[hybrid DFT (HSE06)] TiSnPtTe₆ (No. 8): theoretical smallest direct gap = 0.745 eV
[hybrid DFT (HSE06)] HfCr₂N (No. 38) (remark: doubtful): net magnetic moment μ = 0.22 μB per atom
[DFT (r2SCAN)] In₂Al₃N₄P (No. 119), same cell size and shape as Ga₂Al₃N₄P: mean density of states in a window of roughly ±0.2 eV centred on EF = 0.031 states/eV per atom
[hybrid DFT (HSE06)] Nb₃CrAl₂B₂ (No. 156): mean density of states in a window of roughly ±0.2 eV centred on EF = 0.359 states/eV per atom
[SevenNet-l3i5 (machine-learned potential)] A15 V₃Al, biaxial ε∥ = +1%, (001) plane: average volume per atom = 13.8 Å3/atom
[DFT (PBEsol)] Ba₄Mo₂SO₇ (No. 12): mean density of states in a window of roughly ±0.4 eV centred on EF = 0.406 states/eV per atom
[GLLB-SC] zincblende indium(III) phosphide (No. 216), shear strain of +2.25% between the [001] and [110] directions: electron band mass = 0.08 m_0; vs measured: unstrained InP (F-43m): electron mass 0.075 m_e (300 K)
[DFT (PBEsol)] MoRh₆Ga (No. 123), +1.2% [100] uniaxial strain: theoretical band gap = 0.00 eV
[hybrid DFT (HSE06)] Mg2PdAl (P4/mmm), -3.6% uniaxial strain along [100]: mean density of states in a window of roughly ±0.2 eV centred on EF = 0.266 states/eV per atom, average vF = 11.40 10⁵ m/s
[DFT (r2SCAN)] Pd₂Cu₁₃ (No. 2): average volume per atom = 12.0 Å3/atom
[DFT (r2SCAN)] HfMnIrGe (F-43m), on the lattice of TiMnIrGe: bulk modulus B0 = 332 GPa
[HSE06+BSE] HfZr₂S₄Se₂ (No. 164): binding energy Eb of the lowest-energy direct exciton = 0.234 eV, energy of the first bright exciton = 1.726 eV, lowest photon energy hν with α ≥ 10 μm⁻¹ = 1.633 eV
[hybrid DFT (HSE06)] wurtzite magnesium selenide: theoretical band gap = 3.64 eV; vs measured: MgSe (zinc blende, F-43m): band gap 4.05 eV (300 K)
[rev-vdW-DF2] Ga7AlSe5S3 (P3m1), +2.25% biaxial strain in the (0001) plane: theoretical smallest direct gap = 0.521 eV
[SevenNet-0 (machine-learned potential)] ordered W₀.₂₅Mo₀.₇₅N (No. 12), -2% [001] uniaxial strain: average volume per atom = 10.2 Å3/atom
[DSH] Cs2KAg3O6 (C2/m): theoretical band gap = 3.14 eV